Sc2TaB6 (P6/mmm), (10-13) surface
functional: DFT-r2SCAN
surface energy σ: 2.77 J m⁻²

RhIrTeO6(111) slab (P42nm)
functional: DFT-r2SCAN
surface energy σ: 1.10 J m⁻²

HoTaC2(10-14) slab (R-3m)
functional: DFT-r2SCAN
surface energy σ: 1.40 J m⁻²

PdAgAu2 (P4/mmm), (221) surface
functional: DFT-r2SCAN
surface energy σ: 1.20 J m⁻²

SrW6Br6Cl8(01-12) slab (R-3)
functional: DFT-r2SCAN
surface energy σ: 0.12 J m⁻²

IrSiP(010) slab (Pmn21)
functional: DFT-r2SCAN
surface energy σ: 1.43 J m⁻²

CaRh2O4(100) slab (Fd-3m)
functional: DFT-r2SCAN
surface energy σ: 1.11 J m⁻²

AgIr3O8(201) slab (C2/m)
functional: DFT-r2SCAN
surface energy σ: 1.08 J m⁻²